First-principles data

CaAc2ZrO6 (P21/c); DFT (r2SCAN); Ac 6d electron count per atom (filled states) 1.1; occupied Ac 6d band center relative to the valence band maximum -1.89 eV; Ac 5f electron count per atom (filled states) 0.4; occupied Ac 5f band center relative to the valence band maximum -1.33 eV; Zr 4d electron count per atom (filled states) 1.7; occupied Zr 4d band center relative to the valence band maximum -2.38 eV
Ca2ScAg2 (P4/mbm); DFT (r2SCAN); ε″ (interband, 0.5 eV) 79; ε″ (interband, 0.75 eV) 53; ε″ (interband, 1 eV) 40; ε″ (interband, 1.25 eV) 29; ε″ (interband, 1.5 eV) 22; ε″ (interband, 2 eV) 14
hafnium zirconium germanide (HfZrGe) (#189); DFT (r2SCAN); density of states at the Fermi level 0.43 per eV per atom
bismuth selenide (Bi<sub>2</sub>Se<sub>3</sub>) (#11); r2SCAN+rVV10 shifted to the HSE06 gap; calculated blueshift of the absorption onset from the bandgap 0.45 eV; threshold energy for direct absorption of 10 per micrometer 2.04 eV; coefficient of direct absorption for 589 nm light 15 per μm; η<sub>max</sub> of an ideal 0.5 μm thick solar cell (direct transitions only) 23.7 %
Ba<sub>2</sub>CaO<sub>2</sub>Cl<sub>2</sub> (#139); DFT (r2SCAN); unsigned quadrupole coupling constant (QCC) of Ca 9.81 MHz; highest nuclear quadrupole resonance frequency of calcium 2.10 MHz; EFG tensor eigenvalue V<sub>zz</sub> for O -4.10 ×10²¹ V/m²; O-site field-gradient asymmetry parameter 0.24; unsigned quadrupole coupling constant (QCC) of O 2.54 MHz; highest nuclear quadrupole resonance frequency of oxygen 0.753 MHz
BaLaCuCoO5 (P4mm); r2SCAN+U; E<sub>form</sub> -2.29 eV/atom
rubidium potassium gold hydride (Rb<sub>3</sub>KAu<sub>2</sub>H<sub>6</sub>) (#164); DFT (r2SCAN); E<sub>form</sub> -0.25 eV/atom
yttrium bismuth molybdenum oxide (YBiMoO<sub>6</sub>) (#163); DFT (r2SCAN); n-type DOS effective mass 1.9 m_0; effective DOS N<sub>c</sub> (T = 300 K) 6.5e+19 per cm³; energy distance from the lowest conduction band to the next 0.49 eV; effective mass of holes 0.56 m_0; m*<sub>DOS</sub>,h 0.55 m_0; effective density of states at the valence band edge at 300 K 1e+19 per cm³